Ga2Se2Te [R3m], on the lattice of Sb2Se2Te by rVV10 => lowest zone-center optical phonon frequency (negative if imaginary) -125.0 cm-1